α-cristobalite SiO₂(101) surface with 4.9 single silanol groups per nm², band of the Si-O stretch of O bonded to Al and Si (mixed with the Al-O stretch of O bonded to Al and Si; one mode per cell) at the reacting site after the step Al-O-H* + HfCl4 → Al-O-HfCl3* + HCl (earlier: AlMe3 monomer binds at O-H and loses Me as CH4, then H2O replaces the grafted group's Me with OH, releasing CH4 (twice)), 1.6 nm² per periodic cell / DFT (PBEsol) (remark: not checked against measurements; the product may have lower forms; rough, from few k-points) / infrared intensity (per cell, summed over both in-plane directions) 220 km/mol
bare Ru(0001) surface, band of the antisymmetric C-H stretch of CH3 bonded to C (2 modes per cell) at the reacting site after the step EtSH → SEt* + H* (EtSH dissociates at a bond to H), 1.0 nm² per periodic cell / rev-vdW-DF2 (remark: not checked against measurements; the product may have lower forms) / infrared intensity (per cell, field normal to the surface) 5.9 km/mol
clean Si(111)-2×2 with adatoms, band of the antisymmetric Si-H stretch of SiH2 bonded to two Si (one mode per cell) at the reacting site after the step Si2H6(g) → Si2H5* + H* (at an adatom and the nearest rest atom (bare Si and bare Si)), 1.5 nm² cell / rev-vdW-DF2 (remark: not checked against measurements; the product may have lower forms) / infrared intensity (per cell, field normal to the surface) 0.7 km/mol
hydroxylated α-Al2O3(0001), with 15.3 bridging OH per nm², band of the symmetric C-H stretch of CH2 bonded to two C (one mode per cell) at the reacting site after the step Ru(chd)(CO)3 → Ru(chd)(CO)2* + CO (chd = 1,3-cyclohexadiene), 1.4 nm² cell / r²SCAN+rVV10 (remark: not checked against measurements; the product may have lower forms) / infrared intensity (per cell, field normal to the surface) 50 km/mol
amorphous InGaZnO₄ surface with 6.9 OH groups per nm², band of the Zn-C stretch of CH2 bonded to C and Zn (mixed with the Ga-O stretch of O bonded to Ga, In and Zn; one mode per cell) at the reacting site after the step O-H* + ZnEt2 → O-ZnEt* + C2H6, 1.2 nm² per periodic cell / DFT (PBEsol) (remark: not checked against measurements; one small patch, and a learned potential made the glass; the product may have lower forms; rough, from few k-points) / infrared intensity (per cell, summed over both in-plane directions) 50 km/mol
Ge(100)-(2×1), with one H on each dimer atom, band of the antisymmetric C-H stretch of CH3 bonded to C (2 modes per cell) at the reacting site after the step Ge-H* + Hf(NEtMe)4 → Ge-NEtMe* + HfH(NEtMe)3, 1.3 nm² cell / DFT (PBEsol) (remark: not checked against measurements; the product may have lower forms) / infrared intensity (per cell, field normal to the surface) 5.2 km/mol
bare Mo(110), band of the Mo-F stretch of F bonded to Mo and W (4 modes per cell) at the reacting site before the step WF5* → WF4* + F* (earlier: WF6 dissociates at its bond to F), 1.1 nm² cell / rev-vdW-DF2 (remark: not checked against measurements) / infrared intensity (per cell, field normal to the surface) 6.2 km/mol
NH₂/NH-terminated β-Si₃N₄(0001) (6.0 NH₂ nm⁻², 6.0 NH nm⁻²), band of the free N-H stretch of hydrogen-bonded NH2 bonded to Si (the lower in wavenumber of 2 such; one mode per cell) at the reacting site before the step N-H* + N-Hf(NH2)3* → (N)2Hf(NH2)2* + NH3 (earlier: HfCl4 binds at N-H and loses Cl as HCl, then NH3 replaces the grafted group's Cl with NH2, releasing HCl (three times)), 1.5 nm² per periodic cell / rev-vdW-DF2 (remark: not checked against measurements) / infrared intensity (per cell, field normal to the surface) 0.2 km/mol
hydroxylated m-HfO₂(001) surface at a bridging OH coverage of 7.6 nm⁻², band of the antisymmetric Hf-O stretch of OH bonded to two Hf (mixed with the symmetric Hf-O stretch of OH bonded to two Hf; bend of OH bonded to two Hf; 4 modes per cell), 1.1 nm² per periodic cell / rev-vdW-DF2 (remark: not checked against measurements; less sure, as it couples to atoms that were held) / infrared intensity (per cell, field normal to the surface) 0.9 km/mol
bare Ir(111) surface, band of the C-H stretch of CH3 bonded to O (the highest in wavenumber of 3 such; one mode per cell) at the reacting site before the step OMe* + H* → MeOH (earlier: MeOH dissociates at a bond to H), 1.0 nm² per periodic cell / r²SCAN+rVV10 (remark: not checked against measurements) / infrared intensity (per cell, field normal to the surface) 19 km/mol
Si₀.₂₅Ge₀.₇₅(001)(2×1) with chemisorbed H on all spectator sites, band of the symmetric Si-B stretch of BH2 bonded to two Si (one mode per cell) at the reacting site after the step B2H6(g) → BH3* + BH3(g) (at the two atoms of one dimer (bare Si and bare Si)), 2.5 nm² per periodic cell / DFT (PBEsol) (remark: not checked against measurements; the product may have lower forms; rough, from few k-points) / infrared intensity (per cell, summed over both in-plane directions) 0.4 km/mol
anatase-phase TiO₂(001) with 4.7 monodentate OH per nm², band of the bend of OH bonded to Ti (mixed with the torsion of OH bonded to Ti; the 3rd highest in wavenumber of 4 such; 2 modes per cell), 1.3 nm² per periodic cell / DFT (PBEsol) (remark: not checked against measurements; the real surface's full reconstruction is left out) / infrared intensity (per cell, field normal to the surface) 9.6 km/mol
AlN(10-10) surface with each top-layer Al capped by one NH₂ and each top-layer N by one H, band of the bend of NH bonded to three Al (the higher in wavenumber of 2 such; one mode per cell) at the reacting site after the step N-H* + MoO2Cl2 → N-MoO2Cl* + HCl, 0.9 nm² per periodic cell / rev-vdW-DF2 (remark: not checked against measurements; the product may have lower forms) / infrared intensity (per cell, field normal to the surface) 1.9 km/mol
zinc-blende ZnS(110), with one H2S for each top Zn, a third of them split into SH and H, band of the S-H stretch of hydrogen-bonded SH2 bonded to Zn (one mode per cell) at the reacting site after the step S-H* + HfCl4 → S-HfCl3* + HCl, 1.2 nm² cell / r²SCAN+rVV10 (remark: not checked against measurements; the product may have lower forms) / infrared intensity (per cell, field normal to the surface) 31 km/mol
bare Rh(111) surface, band of the bend of CH bonded to two C and Co (mixed with the C-C stretch of CH bonded to two C and Co; the highest in wavenumber of 6 such; 2 modes per cell) at the reacting site after the step CoCp(CO)2 → Co(C5H5)(CO)* + CO*, 1.0 nm² per periodic cell / DFT (PBEsol) (remark: not checked against measurements; the product may have lower forms) / infrared intensity (per cell, field normal to the surface) 0.4 km/mol